- In<sub>4</sub>As<sub>3</sub>Sb (space group Amm2), Si<sub>As</sub> (site 2 of 2), 8.33% Si substitution: DFT (PBE) a-axis lattice constant 4.444 Å, b 8.874 Å, c 12.66 Å, mean dopant–neighbour distance over the 4 closest atoms 2.630 Å, ΔV/V (per-atom volumes) -0.397 %
- Pt<sub>3</sub>PdSi<sub>4</sub> (space group Pm), Fe<sub>Pt</sub> (site 2 of 3), 1/12 substitution: DFT (PBEsol) a-axis lattice constant 5.526 Å, b 3.538 Å, c 5.963 Å, mean dopant–neighbour distance over the 10 closest atoms 2.563 Å, ΔV/V (per-atom volumes) -1.531 %
- Cu<sub>3</sub>TeS<sub>3</sub>Cl (space group Cm), Cd<sub>Cu</sub> (site 2 of 2), 16.7% Cd-doped, under -1.6% (10-10) epitaxial strain: DFT (PBE) a-axis lattice constant 7.864 Å, b 7.319 Å, c 5.936 Å, mean dopant–neighbour distance over the 4 closest atoms 2.571 Å, ΔV/V (per-atom volumes) 5.169 %
- Y<sub>2</sub>Sc<sub>3</sub>N<sub>5</sub> (space group C2/m): DFT (PBEsol) a-axis lattice constant 10.33 Å, b 4.653 Å, c 7.317 Å, crystallographic density D<sub>x</sub> 5.093 g/cm³, nearest-neighbor distance averaged over all atoms 2.255 Å, mean Y–neighbor distance (6 nearest neighbors) 2.355 Å
- Mg<sub>3</sub>Zn<sub>2</sub>O<sub>5</sub> (space group C2/m): DFT (PBEsol) a-axis lattice constant 9.913 Å, b 3.000 Å, c 7.335 Å, crystallographic density D<sub>x</sub> 4.963 g/cm³, nearest-neighbor distance averaged over all atoms 2.106 Å, conventional unit cell angle β 119.5 °
- Pt<sub>3</sub>PdGeSi<sub>3</sub> (space group Pm), Al<sub>Si</sub> (next to 2 Ge, 1 Pd and 5 Pt), 16.7% Al substitution: DFT (PBEsol) a-axis lattice constant 5.583 Å, b 3.605 Å, c 6.050 Å, mean dopant–neighbour distance over the 8 closest atoms 2.651 Å, ΔV/V (per-atom volumes) 0.292 %
- CaGa (space group Cmcm), Sn<sub>Ga</sub>, 8.33% Sn substitution: DFT (PBEsol) a-axis lattice constant 4.054 Å, b 11.45 Å, c 4.363 Å, mean dopant–neighbour distance over the 2 closest atoms 2.793 Å, ΔV/V (per-atom volumes) 2.079 %
- Si<sub>2</sub>GeN<sub>4</sub> (space group P2<sub>1</sub>/m): DFT (PBE) a-axis lattice constant 7.813 Å, b 2.994 Å, c 7.850 Å, crystallographic density D<sub>x</sub> 3.846 g/cm³, nearest-neighbor distance averaged over all atoms 1.763 Å, conventional unit cell angle β 119.7 °